Computed values

fcc Al Σ7(321)[-111] symmetric tilt GB with Cu solute, 0.84 at/nm² of solute | PBEsol (remark: the same calculation in r2SCAN missed its lab check) | E_seg at the most stable site (reference: most stable site in bulk Al, negative = bound) -0.43 eV